Computed values

r²SCAN run on SrCuGe (space group P-6m2), Fe substituting for Cu, 1 in 8 (remark: doubtful) finished: average DOS within approximately ±0.4 eV of the Fermi level = 0.485 states/eV per atom
AM05 run on rock-salt InSe (space group Fm-3m) finished: average DOS within approximately ±0.4 eV of the Fermi level = 0.444 states/eV per atom
SG4 run on tetragonal Ba8Bi5Te (space group I-4) finished: average DOS within approximately ±0.4 eV of the Fermi level = 0.711 states/eV per atom
r²SCAN run on tetragonal NbVGe2Sb2 (space group P4mm), scandium-for-niobium substitution, substitution level 1/4 finished: average DOS within approximately ±0.4 eV of the Fermi level = 0.341 states/eV per atom
HSE run on tetragonal TaW3 (space group P4/mmm), scandium-for-tantalum substitution, substitution level 1/8 finished: average DOS within approximately ±0.4 eV of the Fermi level = 0.394 states/eV per atom
HSE03 run on La8PtAs3Te4 (space group R-3m), S substituting for Te (site 1 of 2), 1 in 8 finished: average DOS within approximately ±0.4 eV of the Fermi level = 0.504 states/eV per atom
r2SCAN+D3(BJ) run on Au6Cu (space group P4/mmm) finished: average DOS within approximately ±0.4 eV of the Fermi level = 0.251 states/eV per atom
HSE run on hexagonal BaAu2Sn (space group P6_3/mmc), indium-for-tin substitution, substitution level 1/8 finished: average DOS within approximately ±0.4 eV of the Fermi level = 0.392 states/eV per atom
LDA run on RhGa4Al (space group I4/mcm) finished: average DOS within approximately ±0.4 eV of the Fermi level = 0.378 states/eV per atom
r²SCAN run on NiAs-type aluminum phosphide (space group P6_3/mmc), palladium-for-aluminum substitution, substitution level 1/24 finished: average DOS within approximately ±0.4 eV of the Fermi level = 0.143 states/eV per atom
HISS run on Ta5MoN6 (space group P31m), P substituting for N (next to 5 Ta), 1 in 18 finished: average DOS within approximately ±0.4 eV of the Fermi level = 0.203 states/eV per atom
HSE run on orthorhombic La2Cu2O5 (space group Pbam), lutetium-for-lanthanum substitution, substitution level 1/8 finished: average DOS within approximately ±0.4 eV of the Fermi level = 0.193 states/eV per atom
r2SCAN+rVV10 run on cubic Laves phase TiCo2 finished: average DOS within approximately ±0.4 eV of the Fermi level = 1.307 states/eV per atom
LDA run on tetragonal Mg2Rh5CoB2 (space group P4/mbm), zinc-for-magnesium substitution, substitution level 1/8 finished: average DOS within approximately ±0.4 eV of the Fermi level = 0.622 states/eV per atom, spin polarization near the Fermi level = -33.98 %, cell spin magnetic moment = 10.59 μB, largest on-site spin moment = 1.911 μB
GGA-PBEsol run on ScAsTe (space group P4/nmm), P substituting for As, 1 in 8 finished: average DOS within approximately ±0.4 eV of the Fermi level = 0.319 states/eV per atom
r2SCAN+SOC run on trigonal Sc2Se (space group P-3m1) finished: average DOS within approximately ±0.4 eV of the Fermi level = 1.076 states/eV per atom
GGA-PBEsol run on rhombohedral Mg4Ag3 (space group R-3) (remark: doubtful) finished: average DOS within approximately ±0.4 eV of the Fermi level = 0.319 states/eV per atom
HISS run on monoclinic TaVMo8Si6 (space group C2), neutral silicon vacancy (next to 8 Mo, 1 Ta and 1 V), 32 atoms per supercell finished: average DOS within approximately ±0.4 eV of the Fermi level = 0.449 states/eV per atom
HISS run on monoclinic Cu2GeTe3 (copper germanium telluride) (space group Cm), platinum-for-copper substitution, substitution level 1/10 finished: average DOS within approximately ±0.4 eV of the Fermi level = 0.175 states/eV per atom
HSE run on LaAu9Zn3 (space group P-1) finished: average DOS within approximately ±0.4 eV of the Fermi level = 0.294 states/eV per atom
vdW-DF run on orthorhombic Ti3AuN (space group Cmcm) finished: average DOS within approximately ±0.4 eV of the Fermi level = 0.795 states/eV per atom
HSE run on tetragonal CaLa2Zn (space group P4/mmm) finished: average DOS within approximately ±0.4 eV of the Fermi level = 0.798 states/eV per atom
WC run on MgAu3Cu (space group C2/c), Pb substituting for Mg, 1 in 6 finished: average DOS within approximately ±0.4 eV of the Fermi level = 0.280 states/eV per atom
HSE run on cubic YNi4In (space group F-43m), neutral indium vacancy, 24 atoms per supercell finished: average DOS within approximately ±0.4 eV of the Fermi level = 0.513 states/eV per atom
vdW-DF2 run on Mg4LaZn8 (space group C2/m), neutral Zn-on-Mg antisite (site 1 of 2), 26-atom cell finished: average DOS within approximately ±0.4 eV of the Fermi level = 0.334 states/eV per atom
BEEF-vdW run on beta-W-type Nb3In, gallium-for-indium substitution, substitution level 1/8 finished: average DOS within approximately ±0.4 eV of the Fermi level = 1.310 states/eV per atom
AM05 run on rhombohedral CrTa2NbC4 (space group R3m), tungsten-for-niobium substitution, substitution level 1/4 finished: average DOS within approximately ±0.4 eV of the Fermi level = 0.445 states/eV per atom, spin polarization near the Fermi level = 18.19 %, cell spin magnetic moment = 6.877 μB, largest on-site spin moment = 1.938 μB
AM05 run on tetragonal Ta2NbAl9 (space group I4/mmm) finished: average DOS within approximately ±0.4 eV of the Fermi level = 0.185 states/eV per atom
HSE run on VIr2Co (space group P4/mmm), neutral Ir-on-V antisite, 32-atom cell finished: average DOS within approximately ±0.4 eV of the Fermi level = 0.513 states/eV per atom
r2SCAN+SOC run on hexagonal La2Rh3Ge (space group P6_3/mmc) finished: average DOS within approximately ±0.4 eV of the Fermi level = 0.640 states/eV per atom
LDA run on orthorhombic In7As5Sb2 (space group Immm), neutral antimony vacancy, 28 atoms per supercell finished: average DOS within approximately ±0.4 eV of the Fermi level = 0.457 states/eV per atom
r²SCAN run on tetragonal La3Al2 (space group P4/mbm), gallium-for-aluminum substitution, Ga doping level: 12.5% finished: average DOS within approximately ±0.4 eV of the Fermi level = 1.092 states/eV per atom